Simulation summary

Cu2Al3 [P-3m1], free-standing 0.61 nm thick (11-20) film, 3 atomic layers by DFT-r2SCAN -> relaxed interlayer distance between layers 1 and 2 from the top 2.084 Å, relaxed interlayer distance between layers 2 and 3 from the top 2.084 Å
PdSi [Pnma], free-standing 1.68 nm thick (100) film, 24 atomic layers, both faces Si-terminated and cut 0.97 Å above the next Pd layer by DFT-r2SCAN -> relaxed interlayer distance between layers 1 and 2 from the top 0.932 Å, optimized spacing between atomic layers 2 and 3 counted from the top surface (negative since the layers have crossed) -0.026 Å, relaxed interlayer distance between layers 3 and 4 from the top 0.912 Å